Calculated properties

Within r2SCAN meta-GGA, tetragonal AlTaO4 (space group I4_1/a, no. 88) is found to have a C16 of 33.0 GPa. Within r2SCAN meta-GGA, Y3NiIr (space group C2/m) is found to have a C46 of -8.6 GPa.